Fe3CoNi6(010) surface (P21/m), 8.0 Å film
functional: WC
vacuum work function: 4.76 eV